DFT results

[r2SCAN ΔSCF] β-Ga₂O₃, Be_Ga–Zr_Ga center, charge 0, on the Ga site with 4 O at 1.84 to 1.87 Å and the Ga site with 6 O at 1.94 to 2.08 Å, atom: Be with 4 O at 1.62 to 1.74 Å, part of the defect (remark: such values missed their lab check, which had only other elements; functionals differ on Be's initial-state shifts): Be 1s initial-state CLS vs. Be_Ga (q = -1) = 0.55 eV, final-state contribution to the Be 1s core-level shift relative to Be on the Ga site in charge state -1 = -0.04 eV
[r2SCAN ΔSCF] hexagonal GaN, Be_Ga–In_Ga center, charge -1, atom: Be with 4 N at 1.78 to 1.85 Å, part of the defect (remark: such values missed their lab check, which had only other elements; functionals differ on Be's initial-state shifts): Be 1s initial-state CLS vs. Be_Ga (q = -1) = -0.09 eV, final-state contribution to the Be 1s core-level shift relative to Be on the Ga site in charge state -1 = 0.01 eV